DFT results

When ScB2N3 (C2/m) is calculated with r2SCAN+rVV10 (remark: doubtful: the cells may differ in a second way, such as a distortion that only some of them made, so their differences needn't come from the stated change), the calculated smallest direct gap is 1.860 eV. When Sc₂Y₃In₃O₁₂ (R3, #146) is calculated with GGA-PBE, the calculated smallest direct gap is 3.187 eV.